Calculated properties

* Bi$_{2}$Si$_{3}$O$_{9}$ [P6$_{3}$/m, hexagonal]: r2SCAN meta-GGA optical permittivity ε$_{opt}$ 3.39, wavenumber of the lowest optical phonon at the Γ point 63 cm⁻¹, frequency of the highest optical mode at the Γ point (LO–TO splitting included) 1101 cm⁻¹
* Ta2Ga3Al3 [P-4m2], (001) surface: r2SCAN meta-GGA γ$_{surf}$ 1.75 J/m2
* Zr$_{2}$B [R-3m, rhombohedral]: a search for other structures (r2SCAN, from learned potentials' guesses) energy difference E(lowest other structure found) − E(crystal) 15 meV/atom
* CuTaO$_{3}$F [P-1, triclinic]: r2SCAN+U total magnetic moment per atom 0.00 μB/atom
* ordered In$_{1.5}$Al$_{0.5}$O$_{3}$ [R-3, rhombohedral]: HSE06 hybrid DFT a-axis lattice thermal conductivity at 300 K (BTE, HSE06) 12.81 W/m·K, lattice thermal conductivity κ$_{b}$ at 300 K from HSE06 BTE calculations 12.81 W/m·K, phonon thermal conductivity along c at 300 K from Boltzmann transport calculations with the HSE06 hybrid functional 10.58 W/m·K, phonon mean-free-path at a normalised accumulated thermal conductivity of 0.5 at 300 K (Peierls–Boltzmann equation, HSE06) 125.9 nm, average isotopically pure lattice thermal conductivity at 300 K (BTE, HSE06) 12.07 W/m·K, 4ph share of the total scattering rate of heat-carrying phonons at 300 K (HSE06 phonon BTE) 2.7 %
* LiRa$_{3}$Ti$_{5}$Ta$_{3}$O$_{21}$ [Cmc2$_{1}$, orthorhombic]: r2SCAN meta-GGA B$_{0}$ 158 GPa
* In$_{4}$As$_{3}$Te [I-42m, tetragonal]: r2SCAN+rVV10 lowest plasma energy E$_{p}$ over electric-field directions 3.36 eV, median-to-maximum ratio of the plasma frequencies along the three principal axes 1, solar absorptivity of a planar surface 64 %, −ε$_{1}$/ε$_{2}$ at 250 nm 0.42
* AlSiSe$_{3}$ [P-31m, trigonal], temperature: 300, grain: 20, mass of: Al, mass: 115.0: Boltzmann equation in PET-MAD, on a structure that the potential relaxed and DFT didn't, with Al's mass set to 115 orientationally averaged lattice thermal conductivity κ$_{lat}$ with boundary scattering in 20 nm grains and one element's mass modified (ML potential, BTE, T = 300 K) 1.40 W/m·K
* GdMnO$_{3}$ [Pnma, orthorhombic]: r2SCAN meta-GGA shear modulus G 73 GPa, modulus of elasticity in tension 191 GPa
* Sr$_{2}$La$_{2}$O$_{5}$ [Cmce, orthorhombic]: PBE0 E$_{f}$ -3.14 eV per atom
* Si$_{2}$S$_{3}$ [Pnma, orthorhombic]: PBEsol, with the gap widened to HSE06's ion-clamped dielectric constant (E$_{g}$ increased to the HSE06 value) 7.3, static relative permittivity ε$_{r}$ with the bandgap opened to match HSE06 11.1
* Zn2SnGeN4 [Pc]: r2SCAN meta-GGA total magnetic moment per atom 0.00 μB/atom
* Sm3Ga2Sn3 [Cmcm], (111) surface: r2SCAN meta-GGA γ$_{surf}$ 0.90 J/m2
* Ba$_{3}$CdNb$_{2}$O$_{9}$ [P-3m1, trigonal]: r2SCAN meta-GGA ε$_{elec}$ from r2SCAN 4.62
* MnPt$_{2}$ [I4$_{1}$/amd, tetragonal], (114) surface plane: r2SCAN meta-GGA workfunction 4.89 eV
* Y6Se2S3 [R-3m]: r2SCAN+rVV10 (remark: the magnetic order is undecided) total magnetic moment per atom 0.10 μB/atom
* B31 RhSi: r2SCAN with the coupling to phonons Sommerfeld coefficient γ (r2SCAN, SOC-corrected where applicable) 1.66 mJ/(mol K²)
* As$_{2}$OSe$_{2}$ [P-1, triclinic]: strained cells' stresses (r2SCAN+rVV10) longitudinal elastic constant supplied to AMSET 38 GPa
* ZrMnSi [Pnma, orthorhombic]: r2SCAN+rVV10 light transmittance τ$_{v}$ of a layer of thickness 10 nm under daylight illumination 22 %, −ε$_{1}$/ε$_{2}$ at 633 nm 0.00, reflectivity at 633 nm 51 %, reflectance contrast between polarisations at 633 nm 9 points
* SmTiO$_{3}$Cl [C2/m, monoclinic]: r2SCAN meta-GGA lattice thermal conductivity along the most conductive direction at 300 K (BTE, r2SCAN) 4.15 W/m·K
* Y$_{5}$BS$_{4}$ [I4/m, tetragonal], (110) surface plane: r2SCAN meta-GGA γ$_{surf}$ 0.92 J/m2
* MgFeGeO$_{4}$ [Pnma, orthorhombic]: r2SCAN+U calculated band gap 1.79 eV
* CsFeO$_{2}$ [Fd-3m, cubic]: r2SCAN+U with independent particles and r2SCAN+U's gap, at long wavelengths long-wavelength birefringence in the independent-particle approximation 0.000, static refractive index in the independent-particle approximation 1.96
* monoclinic CuO: r2SCAN meta-GGA energy of the first peak relative to the first inflection point 0.5 eV
* Ti$_{5}$In$_{2}$C$_{3}$ [R-3m, rhombohedral]: r2SCAN meta-GGA total magnetic moment per atom 0.00 μB/atom
* LiCa$_{3}$RuO$_{6}$ [R-3c, rhombohedral]: HSE06 hybrid DFT calculated band gap 2.85 eV
* InSbS$_{4}$ [P2/m, monoclinic]: HSE06 hybrid DFT calculated minimum vertical gap between the valence and conduction bands 1.48 eV
* AlAsO$_{3}$ [R-3, rhombohedral]: r2SCAN+D4 atomic volume 12.4 A^3/atom
* ZnO [P6$_{3}$mc, hexagonal], temperature: 300, grain: 50: Boltzmann equation in PET-MAD, on a structure that the potential relaxed and DFT didn't MLIP-BTE ⟨κ$_{lat}$⟩ at 300 K 54.01 W/m·K, lattice thermal conductivity (LTC) along the highest-LTC direction, MLFF-based BTE, 300 K 63.03 W/m·K, min. principal κ$_{L}$ (300 K, BTE, MLIP) 49.50 W/m·K, ratio of κ$_{L}$ along the most conductive direction to that along the least conductive at 300 K (Boltzmann transport, ML interatomic potential) 1.27, average isotopically pure lattice thermal conductivity at 300 K (BTE, machine-learning potential) 60.51 W/m·K, mean relative phonon linewidth at 300 K (BTE, machine-learning potential) 0.70 % [observed: ZnO (wurtzite, P63mc): thermal conductivity 60 W/(m K) (300 K)]
* AgScSeS [P3m1, trigonal]: DD-r2SCANH with spin-orbit coupling DD-r²SCANH E$_{g}$(min. direct) − E$_{g}$(fundamental) 0.48 eV
* LiNiVO$_{4}$ [P4$_{1}$22, tetragonal]: r2SCAN+U mass per unit volume 4.36 g cm⁻³, E$_{compound}$ − E$_{competing}$ phases -7 meV/atom [observed: LiNiVO4 (spinel, Fd-3m): density 4.328 g/cm³ (X-ray density)]
* C11b FeAl$_{2}$: r2SCAN meta-GGA shear modulus G 120 GPa, modulus of elasticity in tension 274 GPa